compound  case  theory  remark  result
orthorhombic (Pca2_1) HfO2(001) ferroelectric capacitor with Mo(110) electrodes at zero bias  8 cation planes thick, bcc Mo strained to fit the film, abrupt single-domain model, polarization counted from cubic fluorite, with 1/2 O added and 1/2 H added for each outermost cation at its top interface  r2SCAN+rVV10  not checked against measurements  polarisation-induced change in mean electron barrier Δφn (both interfaces, up state minus down state) -0.37 eV; areal energy difference ΔE/A (polarised up minus polarised down) -0.01 J/m²; top-electrode bias that makes the up and down polarization states degenerate, to first order 0.01 V
a shorted capacitor of wurtzite Al0.67Sc0.33N (0001) between Ti-ended TiN(111) electrodes  8 cation planes thick, ordered alloy with zigzag chains of the rarer cation, rock-salt TiN strained to fit the film, abrupt single-domain model, with Ta in place of the metal of the electrode's first plane at its top interface  PBEsol on r2SCAN+rVV10 geometries  not checked against measurements; the electrode is strained by up to 5.6%; an electrode reconstructed  polarisation-induced change in mean electron barrier Δφn (both interfaces, up state minus down state) -0.07 eV; areal energy difference ΔE/A (polarised up minus polarised down) -0.76 J/m²
polar Pca2_1 Hf0.5Zr0.5O2(001) slab between the O faces of two RuO2(100) electrodes shorted together  8 cation planes thick, ordered alloy, rutile RuO2 strained to fit the film, abrupt single-domain model, polarization counted from cubic fluorite, with 1 O removed for each outermost cation at its top interface  LDA on r2SCAN+rVV10 geometries  not checked against measurements; an electrode reconstructed; sensitive to spin  polarisation-induced change in mean electron barrier Δφn (both interfaces, up state minus down state) 0.86 eV
a shorted capacitor of polar (Pca21) Hf0.5Zr0.5O2 (001) between RuAl(110) electrodes  8 cation planes thick, ordered alloy, CsCl-type RuAl strained to fit the film, abrupt single-domain model, polarization counted from cubic fluorite, with 1/2 O added and 1/2 H added for each outermost cation at its top interface  TASK on r2SCAN+rVV10 geometries  not checked against measurements  polarisation-induced change in mean electron barrier Δφn (both interfaces, up state minus down state) 0.04 eV
polar Pca2_1 Hf0.5Zr0.5O2(001) slab between the Ti faces of two TiN(111) electrodes shorted together  8 cation planes thick, ordered alloy, rock-salt TiN strained to fit the film, abrupt single-domain model, polarization counted from cubic fluorite, with Ru in place of the metal of the electrode's first plane at its top interface  LDA on r2SCAN+rVV10 geometries  not checked against measurements  polarisation-induced change in mean electron barrier Δφn (both interfaces, up state minus down state) 0.93 eV; areal energy difference ΔE/A (polarised up minus polarised down) -1.12 J/m²
a shorted capacitor of polar (Pca21) Hf0.5Zr0.5O2 (111) between Ru(0001) electrodes  6 cation planes thick, ordered alloy, hcp Ru strained to fit the film, abrupt single-domain model, polarization counted from cubic fluorite, with Mo in place of all the outermost cations and 1 O added for each outermost cation at its top interface  LDA on r2SCAN+rVV10 geometries  not checked against measurements; rough, as the potential in the film isn't linear  polarisation-induced change in mean electron barrier Δφn (both interfaces, up state minus down state) -0.14 eV
shorted Hf0.5Zr0.5O2-based FeCAP (Pca21 phase, (111) orientation) with Pt(111) electrodes  6 cation planes thick, ordered alloy, fcc Pt strained to fit the film, abrupt single-domain model, polarization counted from cubic fluorite, with 1/2 H added for each outermost cation at its top interface  LDA on r2SCAN+rVV10 geometries  not checked against measurements; an electrode reconstructed  polarisation-induced change in mean electron barrier Δφn (both interfaces, up state minus down state) 0.07 eV; areal energy difference ΔE/A (polarised up minus polarised down) 0.07 J/m²
polar Pca2_1 Hf0.5Zr0.5O2(001) slab between the O faces of two IrO2(100) electrodes shorted together  8 cation planes thick, ordered alloy, rutile IrO2 strained to fit the film, abrupt single-domain model, polarization counted from cubic fluorite, with 1/2 O removed for each outermost cation at its top interface  r2SCAN+rVV10  not checked against measurements; an electrode reconstructed  polarisation-induced change in mean electron barrier Δφn (both interfaces, up state minus down state) 0.79 eV; areal energy difference ΔE/A (polarised up minus polarised down) 0.27 J/m²; top-electrode bias that makes the up and down polarization states degenerate, to first order -0.39 V
wurtzite Al0.67Sc0.33N(0001) capacitor with short-circuited Pt(111) electrodes  8 cation planes thick, ordered alloy with zigzag chains of the rarer cation, fcc Pt strained to fit the film, abrupt single-domain model, with Sc in place of all the outermost cations at its top interface  TASK on r2SCAN+rVV10 geometries  not checked against measurements  polarisation-induced change in mean electron barrier Δφn (both interfaces, up state minus down state) 0.35 eV
shorted Hf0.5Zr0.5O2-based FeCAP (Pca21 phase, (111) orientation) with Ir(111) electrodes  6 cation planes thick, ordered alloy, fcc Ir strained to fit the film, abrupt single-domain model, polarization counted from cubic fluorite, with 1/2 H added for each outermost cation at its top interface  TASK on r2SCAN+rVV10 geometries  not checked against measurements  polarisation-induced change in mean electron barrier Δφn (both interfaces, up state minus down state) -0.21 eV
shorted Hf0.5Zr0.5O2-based FeCAP (Pca21 phase, (001) orientation) with CoSi2(001) electrodes terminated by silicon  8 cation planes thick, ordered alloy, fluorite-type CoSi2 strained to fit the film, abrupt single-domain model, polarization counted from cubic fluorite, with 1/2 N added for each outermost cation at its top interface  PBEsol on r2SCAN+rVV10 geometries  not checked against measurements; the electrode is strained by up to 5.1%  polarisation-induced change in mean electron barrier Δφn (both interfaces, up state minus down state) -0.14 eV; areal energy difference ΔE/A (polarised up minus polarised down) 0.57 J/m²
a shorted capacitor of polar (Pca21) Hf0.5Zr0.5O2 (001) between Ta-ended TaN(111) electrodes  8 cation planes thick, ordered alloy, rock-salt TaN strained to fit the film, abrupt single-domain model, polarization counted from cubic fluorite, with 1/2 O added for each outermost cation at its top interface  TASK on r2SCAN+rVV10 geometries  not checked against measurements; an electrode reconstructed  polarisation-induced change in mean electron barrier Δφn (both interfaces, up state minus down state) -0.23 eV
orthorhombic (Pca2_1) ZrO2(001) ferroelectric capacitor with Mo(110) electrodes at zero bias  8 cation planes thick, bcc Mo strained to fit the film, abrupt single-domain model, polarization counted from cubic fluorite, with 1/2 O removed and 1/2 N added for each outermost cation at its top interface  TASK on r2SCAN+rVV10 geometries  not checked against measurements  polarisation-induced change in mean electron barrier Δφn (both interfaces, up state minus down state) -0.44 eV
a shorted capacitor of polar (Pca21) HfO2 (111) between Ru(0001) electrodes  6 cation planes thick, hcp Ru strained to fit the film, abrupt single-domain model, polarization counted from cubic fluorite, with 1 O added for each outermost cation at its top interface  PBEsol on r2SCAN+rVV10 geometries  not checked against measurements  polarisation-induced change in mean electron barrier Δφn (both interfaces, up state minus down state) -0.04 eV; areal energy difference ΔE/A (polarised up minus polarised down) -0.48 J/m²